Computed values

Q: What does HSE06 hybrid DFT give for HfZn₃Ga₃ [R3̄m]?
A: The C33 is 151.3 GPa, the C44 is 37.13 GPa, the Poisson's ratio (Hill) is 0.246, the longitudinal acoustic velocity (polycrystalline average) is 4.409 km/s, the polycrystalline shear wave velocity is 2.558 km/s and the θD from the mean sound velocity is 321.1 K.